Computed values

- F/Si(100)-(2×1) (1 ML, one F per dimer atom), surface Si atom (bonded to F and 2 Si, and to O of the adsorbate; 1.4 Å below the adsorbate-free surface's top heavy atom; one of 2 alike) beside reacted N2O (split into N2 (with no bond to the surface) and O (on Si)), surface coverage 0.85 nm⁻²: r²SCAN ΔSCF on r²SCAN+rVV10 geometries (remark: other products may be lower) binding energy Eb of the silicon 2p3/2 level with respect to the vacuum level of the surface without adsorbates (calibrated to one measured line) 107.51 eV, ΔEB(Si 2p3/2) relative to the substrate line 1.97 eV, initial-state term of ΔEB(Si 2p3/2) relative to the substrate line 1.09 eV, final-state contribution to the Si 2p3/2 core-level shift relative to the substrate peak 0.88 eV
- bare CoSi2(111), ending in a Si-Co-Si trilayer, surface Si atom (bonded to 3 Co and 3 Si, and to Br of the adsorbate; level with the adsorbate-free surface's top heavy atom) beside reacted HBr (split into Br (on Co and Si) and H (on Co)), coverage 0.91 per nm²: r²SCAN ΔSCF on r²SCAN+rVV10 geometries (remark: its lab check passed, but had no case like this; other products may be lower) Si 2p3/2 binding energy (referenced to the Fermi level, calibrated to one measured line) 99.44 eV, ΔEB(Si 2p3/2) relative to the substrate line 0.05 eV, initial-state term of ΔEB(Si 2p3/2) relative to the substrate line 0.18 eV, final-state contribution to the Si 2p3/2 core-level shift relative to the substrate peak -0.13 eV
- a-SiO2 (4.1 F/nm²), surface Si atom (bonded to 3 O, and to O of the adsorbate; 3.3 Å below the adsorbate-free surface's top heavy atom) beside reacted Hf(OMe)4 (split into C3H9HfO3 (on O) and CH3O (on Si)), surface coverage 0.69 nm⁻²: HSE06 ΔSCF on r²SCAN+rVV10 geometries (remark: its lab check passed, but had no case like this; one small patch, and a learned potential made the glass; the surface is metastable, as it has a lower form; other products may be lower) binding energy Eb of the silicon 2p3/2 level with respect to the vacuum level of the surface without adsorbates (calibrated to one measured line) 109.28 eV, ΔEB(Si 2p3/2) relative to the substrate line -0.29 eV
- bare NiSi(010), in the setting Pnma, whose b is the shortest axis, surface Si atom (bonded to 4 Ni and Si, and to Si of the adsorbate; 0.1 Å above the adsorbate-free surface's top heavy atom) beside reacted SiF4 (split into F3Si (on Si) and F (on Si)), coverage 0.89 per nm²: RPBE ΔSCF on r²SCAN+rVV10 geometries (remark: its lab check passed, but had no case like this; the thin slab distorts; the surface is metastable, as it has a lower form; other products may be lower) Si 2p3/2 binding energy (referenced to the Fermi level, calibrated to one measured line) 99.16 eV, ΔEB(Si 2p3/2) relative to the substrate line -0.51 eV